At the SevenNet-l3i5 (machine-learned potential) level, Ti4InC2Se (P-6m2) (remark: without LO-TO splitting) shows a highest zone-center phonon frequency of 549 cm⁻¹. At the DFT (PBEsol) level, Cu2GaBTe4 (I-4) (+0.5% [100] uniaxial strain) (remark: without LO-TO splitting) shows a highest zone-center phonon frequency of 491 cm⁻¹. According to DFT (PBEsol), hcp Cd (P63/mmc) (3 GPa) (remark: without LO-TO splitting) has a highest zone-center phonon frequency of 111 cm⁻¹. At the PET-OMAD-S (machine-learned potential) level, Cu2ZnGeTe3S (Cm) (remark: without LO-TO splitting) shows a highest zone-center phonon frequency of 306 cm⁻¹. According to r2SCAN meta-GGA, Li2CdSiSe3Te (Cm) (remark: without LO-TO splitting) has a highest zone-center phonon frequency of 428 cm⁻¹. According to rev-vdW-DF2, Sn3SiGe4 (Amm2) (remark: without LO-TO splitting) has a highest zone-center phonon frequency of 315 cm⁻¹. At the DFT (PBEsol) level, CaLa2Te3 (P-3m1) ([0001], [1-100] shear strain component = +1.8%) (remark: without LO-TO splitting) shows a highest zone-center phonon frequency of 181 cm⁻¹. According to DFT (PBEsol), In5N2P2As (R3m) (remark: without LO-TO splitting) has a highest zone-center phonon frequency of 517 cm⁻¹. At the r2SCAN meta-GGA level, ordered Hf0.5Ti0.5Ge2 (Amm2) (ε_biax = -1.2% in the (001) plane) (remark: without LO-TO splitting) shows a highest zone-center phonon frequency of 272 cm⁻¹. According to DFT (PBEsol), MoTi3C4 (I4/mmm) (remark: without LO-TO splitting) has a highest zone-center phonon frequency of 660 cm⁻¹. According to MACE-MPA-0 (machine-learned potential), Hf4C3N (Cmmm) (remark: without LO-TO splitting) has a highest zone-center phonon frequency of 677 cm⁻¹. According to PET-OMat-S (machine-learned potential), ordered Mg0.25Zn0.75Se (Pm) (remark: without LO-TO splitting) has a highest zone-center phonon frequency of 290 cm⁻¹.